Simulation summary

DFT-r2SCAN gives AlGaIr2Ti2 (P-6m2) a Ga 4p orbital occupancy per atom of 2.5, an occupied Ga 4p band center relative to the Fermi level of -3.82 eV, an Al 3p orbital occupancy per atom of 2.3 and an occupied Al 3p band center relative to the Fermi level of -3.64 eV.
r2SCAN+rVV10 gives RbKCd2Cl6 (Cmcm) a Rb 4p orbital occupancy per atom of 6.0, a barycentre of the filled part of the Rb 4p band referenced to the valence band edge Ev of -8.44 eV, a K 3p orbital occupancy per atom of 6.0, a barycentre of the filled part of the K 3p band referenced to the valence band edge Ev of -11.42 eV, a Cd 4d orbital occupancy per atom of 10 and a barycentre of the filled part of the Cd 4d band referenced to the valence band edge Ev of -6.55 eV.
r2SCAN+rVV10 predicts that Nb3SeI4Cl3 (P3m1) has a Cl 3p orbital occupancy per atom of 5.2 and a barycentre of the filled part of the Cl 3p band referenced to the valence band edge Ev of -4.71 eV.
DFT-r2SCAN predicts that Ga2PtCo (P4/mmm) has a Co 3d orbital occupancy per atom of 8.0, an occupied Co 3d band center relative to the Fermi level of -2.07 eV, a Pt 5d orbital occupancy per atom of 9.0, an occupied Pt 5d band center relative to the Fermi level of -4.11 eV, a Ga 4s orbital occupancy per atom of 1.0 and an occupied Ga 4s band center relative to the Fermi level of -8.13 eV.
r2SCAN+rVV10 gives Sn2Ag4Se5 (R-3m) an Ag 4d orbital occupancy per atom of 9.8, an occupied Ag 4d band center relative to the Fermi level of -3.88 eV, a Sn 5s orbital occupancy per atom of 1.8, an occupied Sn 5s band center relative to the Fermi level of -6.10 eV, a Sn 5p orbital occupancy per atom of 1.8 and a Se 4p orbital occupancy per atom of 4.7.
DFT-r2SCAN predicts that Co3Cr3B8 (Pmm2) has a Cr 3d orbital occupancy per atom of 5.2, an occupied Cr 3d band center relative to the Fermi level of -2.96 eV, a Co 3d orbital occupancy per atom of 7.8, an occupied Co 3d band center relative to the Fermi level of -2.45 eV, a B 2p orbital occupancy per atom of 2.6 and an occupied B 2p band center relative to the Fermi level of -6.00 eV.
DFT-r2SCAN gives Co2TbSi2 (I4/mmm) a Tb 5d orbital occupancy per atom of 2.3, an occupied Tb 5d band center relative to the Fermi level of -3.11 eV, a Co 3d orbital occupancy per atom of 8.0, an occupied Co 3d band center relative to the Fermi level of -2.18 eV, a Si 3p orbital occupancy per atom of 2.9 and an occupied Si 3p band center relative to the Fermi level of -3.75 eV.
DFT-r2SCAN gives Ru19Nd5P12 (P-62m) a Nd 5d orbital occupancy per atom of 2.3, an occupied Nd 5d band center relative to the Fermi level of -2.79 eV, a Ru 4d orbital occupancy per atom of 7.4, an occupied Ru 4d band center relative to the Fermi level of -2.56 eV, a P 3p orbital occupancy per atom of 3.3 and an occupied P 3p band center relative to the Fermi level of -4.96 eV.